First-principles data

monoclinic Sc$_{2}$InN$_{3}$ (C2/m, monoclinic), under biaxial strain of -0.8% in the (001) plane | LDA | longest distance from N to its first shell of neighbours: 2.362 Å | strain normal to the (001) plane: 0.569 %
TiPt (R-3m) | r2SCAN (remark: doubtful: it includes the strain energy of another functional's geometry) | energy relative to the CsCl type structure: 234.6 meV/atom
monoclinic HfZrCN (P2/m, monoclinic), ordered, space group P2/m, 25% unlike pairs | PBEsol | energy of formation: -1.52 eV per atom
Sn2GeSiSe8 (Cmm2) | PBE (remark: doubtful: it includes the strain energy of another functional's geometry) | energy of formation: 0.00 eV per atom
In2Al3P4As (R3m) | PBEsol | hole mass (harmonic mean over directions): 0.252 m_e
Ge2P2Te, sheet | LDA | work function: 5.09 eV
orthorhombic BaZrGe$_{2}$O$_{7}$ (Imma, orthorhombic) | LAK | calculated band gap: 3.08 eV
trigonal ordered Mg$_{0.5}$Zn$_{0.5}$Te (P3m1, trigonal), under biaxial strain of +1.6% in the (0001) plane, other dimensions fixed | PBE+D3(BJ) | energy relative to the unstrained cell: 3.831 meV/atom | mean in-plane stress, positive in tension: 1.427 GPa
tetragonal arsenic pentafluoride (AsF$_{5}$) (I4/m, tetragonal), under biaxial strain of -0.8% in the (001) plane | PBE+D3(BJ) (remark: doubtful) | lattice constant a: 6.482 Å
tetragonal CaFeCO$_{2}$ (P4/mmm, tetragonal) | vdW-DF-C09 | volume: 10.9 Å³ per atom
rhombohedral B$_{6}$N$_{5}$P (R3, rhombohedral), under biaxial strain of -3.6% in the (0001) plane, other dimensions fixed | PBEsol | calculated band gap: 2.93 eV
HfGeSi2O8 (P3m1), at 3 GPa | HSE06@PBE | calculated smallest direct gap: 6.087 eV
rhombohedral Sb$_{2}$Se$_{2}$Te (R-3m, rhombohedral) | LDA | energy of formation: -0.20 eV per atom
monoclinic TaNbO$_{5}$ (P2/m, monoclinic), external pressure of 20 GPa | PBE | density: 7.283 g/cm³ | mean distance to the nearest neighbour: 1.900 Å | shortest distance from Nb to its first shell of neighbours: 1.884 Å | longest distance from Nb to its first shell of neighbours: 2.072 Å | change in volume: -35.43 %
trigonal IrCo$_{2}$ (P-3m1, trigonal), under biaxial strain of +1.6% in the (0001) plane | LDA | net moment: 1.01 μB per atom
monoclinic Si$_{2}$CO$_{6}$ (C2, monoclinic), under biaxial strain of -1% in the (001) plane | PBE0@PBE | calculated band gap: 9.27 eV